Simulation summary

Al2C6Cl10N2S4 [P-1], at 1 GPa by BEEF-vdW -> hole effective mass m_h* harmonically averaged over directions 3.005 mₑ